PBEsol gives the band of the O-H stretch of weakly hydrogen-bonded OH bonded to Si (3 modes per cell) at the reacting site after the step O-SiMe3* + WF6 → O-WF5* + SiMe3F (earlier: SiMe3(NMe2) binds at O-H and loses NMe2 as HNMe2) on (101) surface of α-cristobalite SiO2 with 4.9 Q³ silanols/nm² (computational cell 1.6 nm² in area) (remark: the product may have lower forms) an average interatomic distance in the bonds that stretch of 0.980 Å.